2H-WSe2 in P63/mmc, Si on Se's site by r2SCAN+rVV10 -> shortest Si–W bond length, q = 0 2.40 Å, magnitude of the Si displacement from its lattice site for defect charge 0 0.27 Å